Simulation summary

* magnesia, Mn interstitial defect, in the energetically most favorable arrangement on its migration route: hybrid DFT (HSE06) (remark: a rival form or path lies close; the supercell may bias an open shell's anisotropy; not checked against measurements) elastic dipole P at charge +2, Fermi level at the valence band maximum, with Pij = P δij (positive for expansion of the host) 28.8 eV